At the transition-state theory on optB88-vdW//r2SCAN+rVV10 level, tetrakis(dimethylamido)hafnium adsorbed on a full inhibitor layer of acetic acid (bound by AcOH + OH* → C2H3O2* + H2O; 3.4 per nm²) on model native oxide of W: a-WO$_3$, 4.1 OH nm⁻² (lateral cell area 1.46 nm², under 10 Pa of gas) (remark: not checked against measurements; may be too low, as electrons probably enter the slab's coarsely sampled conduction band; one patch of a glass that a learned potential made; with estimated vibrations) shows a log10 of the equilibrium fractional coverage by the intact molecule, ignoring reactions (250 °C) of -3.5.

According to ωB97M(2)//PBE0-D3(BJ), the gas-phase reaction ZnMe(NEtMe) → ZnHMe + MeN=CHMe (remark: not checked against measurements) has a reaction enthalpy at 298 K of 93.3 kJ/mol.